First-principles data

compound; system; method; remark; ⁶⁷Zn quadrupolar coupling constant C_Q [MHz]; quadrupolar asymmetry parameter η_Q
InGaZnO₄ in the amorphous phase; "Zn atom (with a share of the trapped electrons; neighbours O at 1.96, 2.02 and 2.05 Å; nearest metal Ga at 2.34 Å; 2.4 Å from the defect) at interstitial H (charge -1; as a hydroxyl; nearest metals Zn at 2.4 Å, Zn at 2.5 Å, Zn at 2.6 Å, In at 2.6 Å and Ga at 2.8 Å)"; HSE06 on r²SCAN geometries; "such values missed their lab check; a learned potential made the glass; it may ionize in a larger cell; metals trap two of the electrons, and in HSE06 such forms are almost never as stable as charge +1"; -18.7; 0.21